Calculated properties

PBEsol gives the (10-10) surface of Cs5CuAs2 (R-3m) (7.1 Å film) a surface energy of 0.2 J/m².
TM predicts that a (001) slab of TaNi (P4/nmm) (11.5 Å thin film) (remark: doubtful: it includes the strain energy of another functional's geometry) has a surface energy of 3.8 J/m².
GW (G₀W₀@HSE06) gives SrSiV2O8 (P-3) a theoretical band gap of 5.6 eV.
PBEsol gives Sr2MgPt2Sn3 (Cm) a formation energy of -0.8 eV per atom.
r²SCAN predicts that CoCu3Al (I4mm) has a net magnetic moment of 0.4 μB per atom.
PBEsol predicts that FePd3Cu (C2/m) has a theoretical band gap of 0.0 eV.
HSE03 gives Bi substituting for S (BiS) (next to 1 Sb) in a sheet of SbS2 (sublattice concentration 1/20) a net spin moment of the cell of 1 μB and a largest spin moment on one atom of 0.153 μB.
HSE06 predicts that a (001)-oriented slab of YFe4Sn6 (around 9 Å in thickness, indices relative to the ordered structure's axes, outermost Sn exchanged for Ge) has a net magnetic moment of 0.9 μB per atom.
r²SCAN+rVV10 predicts that Mg2Pt4Pd2B (I4/mmm) has a theoretical band gap of 0.0 eV.
HSE06 gives CaSO (Imm2) (remark: doubtful: the cell and its end members may not have kept one structure) an energy of mixing from CaO2 and CaS2 in the Immm structure of -84.09 meV/atom.
HSE06 predicts that IrNi6Ag (P4/mmm) (remark: doubtful) has a net magnetic moment of 0.8 μB per atom.
PBEsol predicts that Si substituting for Ge (SiGe) (4-fold site) in Sr2AgGa4Ge3 (C222) (sublattice concentration 1/9) has a density of states within about 0.4 eV of the Fermi level of 0.307 states/eV per atom.
r²SCAN predicts that a neutral Sc vacancy (5-fold site) in Sc10As3Se3 (P31m) (48-atom cell) has a mean outward shift of the defect site's first shell of neighbours of 0.018 Å and a largest shift of a host atom of 0.147 Å.
r²SCAN gives a (010) slab of PtPdIn (C2/m) (4.1 Å thin film) a mean distance to the nearest neighbour of 2.742 Å, a distance between the film's outermost nuclei of 2.370 Å and a shortest distance between two atoms of 2.729 Å.
PBEsol predicts that a neutral N vacancy (VN) in Zr4InN (P2/m) (supercell of 24 atoms) has a density of states within about 0.4 eV of the Fermi level of 0.843 states/eV per atom.
HSE06 predicts that a (110) slab of Pd2AuZn (Fm-3m) (11.0 Å thin film) has a density of states within about 0.2 eV of the Fermi level of 0.177 states/eV per atom.
N12 gives ZnGe2O5 (C2/c) a formation energy of -1.7 eV per atom.
PBEsol predicts that a (001)-oriented slab of VPd (thickness: approx. 12 Å) has a density of states within about 0.2 eV of the Fermi level of 1.255 states/eV per atom.
PBEsol+D3(BJ) gives In substituting for Ca (InCa) (11-fold site) in Ca3SiO (Imma) (sublattice concentration 1/18) (remark: doubtful: it includes the strain energy of another functional's geometry) a substitution energy of 2.3 eV.
SCAN+rVV10 predicts that Mg2Pd2In3 (C2/m) (remark: doubtful: it includes the strain energy of another functional's geometry) has a formation energy of -0.5 eV per atom.
Experimentally, Nb (Im-3m) has a mean surface energy of 2.21 J/m² (at melting point, in vacuum, zero creep). PBEsol gives the (10-10) surface of Nb (P63/mmc) (14.1 Å film) a surface energy of 2.3 J/m².
HSE06 gives Gd substituting for Nb (GdNb) (8-fold site) in γ-Nb5Si3 (sublattice concentration 1/20) a substitution energy of 2.8 eV.
HSE06 predicts that Sb substituting for Se (SbSe) (site 3 of 4) in Li2ZnGeSe4 (Pc) (sublattice concentration 1/16) has a lattice constant a of 6.620 Å, a lattice constant b of 7.013 Å, a lattice constant c of 10.64 Å, a mean distance from the doped site to its 4 nearest neighbours of 2.743 Å and a change in volume per atom of 1.835 %.
HSE06 gives a (110) slab of V3Au2 (I4/mmm) (8.6 Å thin film) a work function of 4.6 eV.
r²SCAN gives a neutral Co vacancy (VCo) (site 2 of 2) in BaCoO3 (R-3m) (30-atom simulation cell, with respect to the elemental phases) a formation energy of 4.6 eV.
WC predicts that Mn substituting for Fe (MnFe) (site 3 of 3) in Fe6CoPt (P4/mmm) (16.7% Mn-doped) has a density of states within about 0.4 eV of the Fermi level of 0.934 states/eV per atom, a spin polarisation near the Fermi level of -8.21 %, a net spin moment of the cell of 18.03 μB and a largest spin moment on one atom of 2.688 μB.
OFR2 predicts that a (100) slab of Sr5CaZn6 (Cmmm) (8.0 Å thin film) has a work function of 2.8 eV.
r²SCAN gives neutral Ta on the Pd site (TaPd) in Ta2Pd (Fmmm) (supercell of 27 atoms) a mean outward shift of the defect site's first shell of neighbours of 0.023 Å and a largest shift of a host atom of 0.110 Å.
r²SCAN+D3(BJ) predicts that Ta3WO6 (R3) (remark: doubtful: the cells may differ in a second way, such as a distortion that only some of them made, so their differences needn't come from the stated change) has a density of states within about 0.4 eV of the Fermi level of 0.513 states/eV per atom.
PBEsol predicts that ScPdAg (I4mm) has a density of states within about 0.4 eV of the Fermi level of 0.548 states/eV per atom.
HSE12s gives Al substituting for B (AlB) in TiB (Pnma) (sublattice concentration 1/16) a density of states within about 0.4 eV of the Fermi level of 0.370 states/eV per atom.
Measurements on Mg0.5Zn0.5O (alloy) find a band gap of 4.5 eV (film, metastable solid solution). DD-PBE0 predicts that ordered Mg0.5Zn0.5O (P63mc) has a theoretical widest gap near the Fermi level of 4.515 eV and a theoretical gap between filled and empty levels of 4.515 eV.